First-principles data

Formula	Space group	Case	Theory	Remark	Result
MgPSe<sub>2</sub>Br	C2/m	-	mTASK	-	harmonic mean of the directional hole effective masses 1.023 m0
rhenium iron boride ReFeB<sub>2</sub>	Amm2	-	HSE06	-	computed band-gap energy 0.00 eV
α-PbO2	Pbcn	+0.5% uniaxial strain along [100]	r²SCAN	-	energy relative to the unstrained structure 0.100 meV per atom; axial stress under uniaxial loading (tensile positive) 0.477 GPa
TiCo2Ga	Fm-3m	-	HSE06	doubtful	N(E) within ~0.2 eV of E<sub>F</sub> 0.353 states/eV per atom; DOS spin polarization near E<sub>F</sub> 8.70 %; largest on-site spin moment 1.154 μ_B
Mg<sub>2</sub>ScPb intermetallic	P4/mmm	-	PET-OMAD-S (machine-learned potential)	-	bulk modulus K 45 GPa
RbMgAsBr<sub>3</sub>Cl<sub>3</sub>	P1	-	GW (G0W0 from r2SCAN)	-	computed band-gap energy 5.21 eV
Li<sub>2</sub>Nb<sub>2</sub>Se<sub>3</sub>S	P3m1	-1.5% uniaxial strain along [11-20]	r²SCAN	without LO-TO splitting	highest Γ-point phonon frequency 419 cm^-1
Li2CdIn	F-43m	-	r²SCAN	-	volume per atom 19.0 Å3/atom
YAuCu intermetallic	I4mm	-	PET-OMAD-S (machine-learned potential)	-	elastic stiffness constant C<sub>44</sub> 26.08 GPa; Voigt-Reuss-Hill Poisson ratio ν<sub>VRH</sub> 0.353; isotropic aggregate V<sub>P</sub> 3.705 km s⁻¹; polycrystalline shear wave velocity 1.766 km s⁻¹; Debye temperature Θ<sub>D</sub> from the average sound velocity 222.9 K
Mg<sub>2</sub>SnGeAs<sub>4</sub>	I-4	-	HSE06	-	volume per atom 26.1 Å3/atom
barium zinc tungsten oxide Ba<sub>2</sub>ZnWO<sub>6</sub>	Fm-3m	-	DD-RSH-CAM	-	computed minimum direct band gap 5.688 eV
Hf<sub>2</sub>PtSe<sub>2</sub>S<sub>2</sub>Te<sub>2</sub>	Cm	-	HSE06+D3(BJ)	-	computed band-gap energy 0.59 eV
Ba<sub>4</sub>ZnCd<sub>3</sub>Sn<sub>4</sub> intermetallic	Imm2	-	PBEsol	-	volume per atom 32.2 Å3/atom
tetragonal PbGa$_{2}$MgN$_{4}$	No. 121	-	PBEsol	-	minimum optical phonon frequency ω<sub>min</sub> at the Γ point (imaginary modes negative) 133.9 cm^-1; mean κ<sub>lat</sub> (T = 300 K) 47.48 W/m-K; in-plane (⊥ c) lattice thermal conductivity at room temperature 48.66 W/m-K; κ<sub>ph</sub> ∥ c at room temperature 45.13 W/m-K; orientation-averaged phonon thermal conductivity at room temperature for isotopically pure material 49.85 W/m-K
CrRh<sub>2</sub> intermetallic	P6<sub>3</sub>/mmc	-	SevenNet-l3i5 (machine-learned potential)	-	bulk modulus K 208 GPa
lithium hafnium chloride Li<sub>2</sub>HfCl<sub>6</sub>	P-31m	on the lattice of Li2HfBr6	PET-OMAD-S+D3(BJ) (machine-learned potential)	-	minimum optical phonon frequency ω<sub>min</sub> at the Γ point (imaginary modes negative) 78.67 cm^-1
Ag<sub>2</sub>ScGaSSe<sub>3</sub>	P1	-	PET-OMat-S (machine-learned potential)	-	polycrystalline shear wave velocity 1.561 km s⁻¹; Debye temperature Θ<sub>D</sub> from the average sound velocity 177.5 K
TiMo<sub>2</sub>CN<sub>2</sub>	P3m1	-	optB86b-vdW	-	magnetic moment per atom 0.05 μB per atom
PdNi2Sn4	R-3m	at 4 GPa	MACE-MPA-0 (machine-learned potential)	-	minimum optical phonon frequency ω<sub>min</sub> at the Γ point (imaginary modes negative) 80.95 cm^-1
niobium molybdenum boride NbMoB<sub>2</sub>	Pmc2<sub>1</sub>	-	SG4	-	volume per atom 10.7 Å3/atom
SnGeO4	P-421m	-	PET-OMAD-S (machine-learned potential)	-	mean κ<sub>lat</sub> (T = 300 K) 20.00 W/m-K; in-plane (⊥ c) lattice thermal conductivity at room temperature 17.26 W/m-K; κ<sub>ph</sub> ∥ c at room temperature 25.46 W/m-K; orientation-averaged phonon thermal conductivity at room temperature for isotopically pure material 20.83 W/m-K
HfTiPd<sub>2</sub>W<sub>2</sub> intermetallic	Imm2	-	PET-OMat-S (machine-learned potential)	-	volume per atom 17.3 Å3/atom
magnesium cadmium oxide MgCdO<sub>2</sub>	Pmmn	on the lattice of MgZnO2	r²SCAN	-	mean nearest-neighbour distance 2.024 Å; average nearest-neighbor distance at the 6-coordinate Cd site 2.210 Å
molybdenum germanide MoGe	P2<sub>1</sub>3	-	PBEsol	-	N(E) within ~0.2 eV of E<sub>F</sub> 0.728 states/eV per atom